Computed values

| Compound | Space group | Theory | Shear modulus [GPa] | Young's modulus [GPa] |
|---|---|---|---|---|
| HgZnGa3As3Se2 | Pmn21 | r2SCAN+rVV10 | 34 | 88 |